Calculated properties

HSE06@PBE predicts that antifluorite potassium telluride (+2% uniaxial strain along [001], other dimensions held) has a calculated smallest direct gap of 2.836 eV.
DFT-r2SCAN gives B2NP (space group P-4m2) (+1% uniaxial strain along [001]) a calculated smallest direct gap of 0.738 eV.